DFT results

When the reaction CH3CCHCCH3* → CH3CCHCCH2* + H* on Al-terminated θ-CuAl2(001) precovered with 10.9 O per nm² (1.46 nm² cell) is calculated with rev-vdW-DF2 (remark: this method missed its lab check on clean surfaces' barriers; the surface itself rearranges; the layer has a lower arrangement that the search missed; the barrier may be too high, as the path starts above the reactants' lowest state; the layer rearranges into a higher form than its reference, and a lower one may exist; may include a further rebuilding of the surface), the activation barrier from the adsorbed reactant is 1.82 eV.
We ran r2SCAN on interstitial O in amorphous InGaZnO4 (cooled at 3 K/ps) (at a site where it rests at charge 0 as a peroxide ion, with O bonded to Ga at 2.04 Å, Zn at 2.13 Å, In at 2.27 Å, and O bonded to In at 2.16 Å, In at 2.20 Å, Fermi level at the conduction band minimum, against ½O2) (remark: a learned potential made the glass; not checked against measurements, and a related check on crystals missed; one site in one model; includes a lasting rearrangement of the glass) and found that its formation energy (charge 0) is 0.49 eV.